First-principles data

r2SCAN run on Ca₃Ga₂Si₄ (space group C2/m) finished: main component Vzz of the EFG tensor at Ga = 1.06 ×10²¹ V/m², Ga quadrupolar asymmetry parameter ηQ = 0.26, Ga quadrupolar coupling magnitude = 4.37 MHz, frequency of the uppermost Ga NQR line = 2.21 MHz
r2SCAN run on Ba₈O₂₄Sb₄Zr₃ (space group I4/mmm) finished: main component Vzz of the EFG tensor at Ba = -3.57 ×10²¹ V/m², Ba quadrupolar asymmetry parameter ηQ = 0.27, Ba quadrupolar coupling magnitude = 20.4 MHz, frequency of the uppermost Ba NQR line = 10.3 MHz